Computed values

| compound | symmetry | case | method | remark | result |
|---|---|---|---|---|---|
| La2PdNiSn2 | P-6m2 | - | AM05 | - | volume per atom 23.3 A^3/atom |
| orthorhombic HCl | Pnma, #62 | under 6 GPa | HSE06+D3 | - | theoretical min. direct gap 6.791 eV; reciprocal of the direction-averaged inverse hole effective mass 1.011 m_0 |
| monoclinic Te2O2SeS | Pm, #6 | (001) biaxial strain, ε = -2% | SevenNet-l3i5+D3(BJ) (machine-learned potential) | doubtful: it relaxed to a cell whose proportions differ from the given one's by over 8% | volume per atom 17.5 A^3/atom |
| monoclinic Ga3Al3Sb2PAs3 | Cm, #8 | uniaxial strain ∥ [100]: +3% | HSE06 | - | unit cell dimension a 7.304 angstrom; length of lattice vector b 12.19 angstrom; lattice parameter c 7.107 angstrom; ρ 4.426 g/cm³; mean nearest-neighbour (NN) spacing 2.465 angstrom; min. P–1NN distance 2.371 angstrom |
| monoclinic Cd5BeS5Se | Cm, #8 | - | PET-OMat-S+D3(BJ) (machine-learned potential) | - | min. optical phonon freq. at Γ (imag. as negative) 37.01 cm⁻¹ |
| CH3F | P21/c | - | rVV10 | - | theoretical bandgap 6.68 eV |
| BaCa2CuSnSiO8 | P3 | - | r2SCAN | - | DOS within ~0.4 eV of EF 0.189 states/eV per atom; spin polarisation in the vicinity of the Fermi level -99.98 %; maximum local spin moment 0.697 μ_B |
| tetragonal Lu4ZrAg5 | P4/mmm, #123 | lattice fixed to that of Sc4ZrAg5 | PBEsol | - | DOS within ~0.2 eV of EF 0.716 states/eV per atom; modulus of rigidity (Hill average) 38.41 GPa; VRH-averaged elastic modulus E 104.9 GPa; elastic constant C11 158.3 GPa; elastic constant C12 113.2 GPa; elastic constant C13 118.6 GPa |
| monoclinic Bi7SbTe12 | Pm, #6 | - | PBEsol+D3 | doubtful: it includes the strain energy of another functional's geometry | heat of formation -0.14 eV per atom |
| Hf2GaN | R3m | on the lattice of Hf2AlN | r2SCAN | - | DOS within ~0.2 eV of EF 0.332 states/eV per atom; mean Fermi speed 5.305 10⁵ m/s |
| cubic VO2 | Pa-3, #205 | - | LDA | - | DOS within ~0.4 eV of EF 0.669 states/eV per atom; spin polarisation in the vicinity of the Fermi level 93.95 %; maximum local spin moment 1.076 μ_B |
| hexagonal YRu | P6_3/mmc, #194 | - | r2SCAN | - | longitudinal wave speed cL in a polycrystal 4.809 km/s; polycrystalline transverse sound velocity 2.421 km/s; Debye temperature derived from elastic moduli 284.3 K |
| triclinic C14H8Fe2N6O4S4 | P-1, #2 | - | HSE06+D3 | - | magnetization M 0.05 μ_B/atom |
| cubic Ti3Te | Pm-3n, #223 | uniaxial strain ∥ [001]: +1% | HSE06 | - | volume per atom 17.2 A^3/atom |
| hexagonal PuGa2 | P6/mmm, #191 | - | HISS | - | theoretical bandgap 0.00 eV |
| Sn4TeS7 | P3m1 | +3% biaxial strain in the (0001) plane, other dimensions held | r2SCAN+D3(BJ) | without LO-TO splitting | highest phonon wavenumber at q = 0 (without LO–TO splitting) 309 cm⁻¹ |
| orthorhombic NbRu4Ge3 | Pmmm, #47 | - | r2SCAN | - | ρ 10.43 g/cm³; mean nearest-neighbour (NN) spacing 2.630 angstrom; unit cell dimension a 3.087 angstrom; length of lattice vector b 4.287 angstrom; lattice parameter c 8.600 angstrom; mean distance between the niobium site and the 8 closest atoms 2.662 angstrom |
| tetragonal Bi2RuScO6 | P4/mmm, #123 | - | PBEsol | - | heat of formation -1.54 eV per atom |
| tetragonal NbFe6Ir | P4/mmm, #123 | - | PBEsol | - | magnetization M 1.68 μ_B/atom |
| Mg6Te5Se | C2/m | - | r2SCAN | doubtful | conduction-band effective mass 0.24 m_0 |
| hexagonal NiSe2 | P6_3/mmc, #194 | - | LDA (VWN) | - | DOS within ~0.2 eV of EF 0.574 states/eV per atom |
| tetragonal La5Ag4Cd | P4/mmm, #123 | (001) biaxial strain, ε = +1% | r2SCAN | - | volume per atom 28.5 A^3/atom |
| triclinic BaAg2ZrTeS2Se | P1, #1 | - | EV93 | - | theoretical bandgap 1.53 eV |
| triclinic C12H24N2Se2 | P-1, #2 | - | HSE06+D3 | - | ρ 1.579 g/cm³; mean nearest-neighbour (NN) spacing 1.133 angstrom; unit cell dimension a 4.700 angstrom; length of lattice vector b 6.171 angstrom; lattice parameter c 13.85 angstrom; mean radius of the first coordination shell around the selenium site 1.822 angstrom |